DFT results

With the Bethe-Salpeter equation for an X-ray absorption spectrum (on r2SCAN's bands), we obtain for CaAg$_2$(CO$_3$)$_2$ [P$\bar{1}$, no. 2] a BSE-calculated cross-section σ at the first peak of the carbon K-edge NEXAFS spectrum of 8.50 Mb.